First-principles data

AlLa3S7Zn(0001) surface in #173, top layer S (out of 4 S), then 3 La, from the bulk band edges | r²SCAN | E_vac − E_CBM: 2.5 eV